PBEsol on r²SCAN geometries gives Li_i diffusion in Zr (space group P6_3/mmc, no. 194) (remark: the same calculation in r2SCAN missed its lab check) an energy of the highest saddle above the substitutional guest of 1.81 eV.